Computed values

ScGe2SbTe5 in No. 156 | LDA (remark: doubtful: it includes the strain energy of another functional's geometry) | E_f -0.4 eV atom⁻¹
WMo2ReS8 in No. 25 | GFN1-xTB (tight binding) (remark: doubtful: it relaxed to a cell whose proportions differ from the given one's by over 8%) | lowest zone-centre optic mode frequency (negative when imaginary) 20.16 cm⁻¹
ZrSn3S8, sheet | PBE | E_vac − E_VBM 6.6 eV
BaSrTiPbO6 in No. 216 | HSE06 | theoretical VBM–CBM gap 3.2 eV
Cd3BiNAs2 in No. 187, under an applied pressure of 3 GPa | CHGNet 0.3.0 (machine-learned potential) | volume per atom 26 Å^3/atom
TiPd3 in No. 221, at the lattice parameters of TiRh3 | PBE | mean Fermi velocity ⟨vF⟩ 2.694 10⁵ m/s
ordered NbS1.5Se0.5 in No. 156, under an applied pressure of 1.5 GPa | GFN1-xTB (tight binding) | density of states within about 0.2 eV of the Fermi energy 1.452 states/eV per atom
Ti3VO8 in No. 65, -1.2% biaxial strain parallel to (100) | PBEsol | largest single-site spin moment (m_max) 0.810 μB | total energy per atom referenced to zero strain 5.986 meV per atom | mean in-plane stress (negative in compression) -7.719 GPa
YF3 in Pm-3m | PBEsol | volumetric mass density 2.982 g cm⁻³ | mean nearest-neighbor separation 2.166 Å | unit-cell parameter a 4.331 Å | mean Y-site bond distance (CN = 6) 2.166 Å; vs experiment: YF3 (orthorhombic YF3 type, Pnma): density = 5.069 g/cm³ (X-ray density, X-ray diffraction)
ordered GaP0.2As0.8 in No. 160 | PET-MAD-S 1.6 (machine-learned potential) | volume per atom 22 Å^3/atom
ordered AlAs0.5P0.5 in No. 156 | PET-OMat-S (machine-learned potential) | volume per atom 22 Å^3/atom
Ce2Zn17 in R-3m | r²SCAN (remark: doubtful: it includes the strain energy of another functional's geometry) | E_f -0.3 eV atom⁻¹